Q: What does r²SCAN give for MgTi2N3 in No. 193?
A: The density is 4.67 g/cm³, the energy above competing phases is 109 meV/atom, the cohesive energy is 5.83 eV/atom and the states at Fermi level is 0.18 per eV per atom.

Task: estimate the SCAN result for a copper interstitial defect (Cu(i)) in Li3Mg2Zn2NbS8 in No. 81 (remark: in a cell of 16 atoms, with one Li atom pushed out of its site).
Answer: binding energy of one added Cu atom -0.29 eV and volume that one added Cu atom takes up -0.8 Å³

Task: estimate the r²SCAN result for the Nb15MoCo16Sn16(110) surface in No. 217 (spin-paired calculation).
Answer: surface energy 2.17 J/m2

Task: estimate the r²SCAN result for MgIn2SnN4 in No. 82.
Answer: electronic permittivity by r2SCAN 7.00

Task: estimate the r2SCAN+rVV10 result for ordered CsScTe1.5S0.5 in No. 156 (elements: metals).
Answer: energy of the cheapest swap of two unlike atoms 3.50 eV

Q: What does r2SCAN+rVV10 give for the LiPd2Al(301) surface in No. 139?
A: The surface energy is 1.67 J/m2.

Task: estimate the r²SCAN result for Ba3Ge4Se in No. 62 (temperature: 700, phases: crystal).
Answer: volume of the crystal at 700 K, by ab initio dynamics 33.26 Å³ per atom

Task: estimate the r²SCAN result for Ta6W5Sn2 in No. 123.
Answer: volume 18.2 Å³/atom

Task: estimate the r²SCAN result for the HfTa3Ni2(133) surface in No. 42 (spin-paired calculation).
Answer: surface energy 2.79 J/m2

Task: estimate the r2SCAN+rVV10 result for Mg2S2Cl3 in No. 2.
Answer: hole self-trapping energy 0.79 eV and depth of the self-trapped hole's level 1.62 eV

Task: estimate the GGA-PBEsol result for LiCuZn4 in No. 38.
Answer: bulk modulus 90 GPa

Task: estimate the r²SCAN result for TaPd6Cu2 in No. 162.
Answer: net moment 0.00 μB/atom